Simulation summary

DD-RSH-CAM run on ordered Ge0.25Si0.75 (P-4m2), cerium incorporated on the germanium sublattice, ordered alloy finished: distance from the Ce atom to its nearest neighbour, Si (charge +1) = 2.75 Å, displacement of the Ce atom from the lattice site (charge +1) = 1.03 Å, distance from the Ce atom to its nearest neighbour, Si (charge 0) = 2.80 Å, displacement of the Ce atom from the lattice site (charge 0) = 1.05 Å, distance from the Ce atom to its nearest neighbour, Si (charge -1) = 2.79 Å, displacement of the Ce atom from the lattice site (charge -1) = 1.02 Å